Simulation summary

PBEsol ΔSCF on r2SCAN+rVV10 geometries run on clean CoSi2(111) with the surface stacking sequence Si/Co/Si, I atom (bonded to Si and Co of the surface; one of 2 alike) of reacted SiI4 (split into I2Si (on Co and Si) and 2 × I (on Co and Si)), coverage 0.91 per nm² (remark: its lab check passed, but had no case like this; other products may be lower) finished: I 3d5/2 binding energy (referenced to the Fermi level, calibrated to one measured line) = 619.59 eV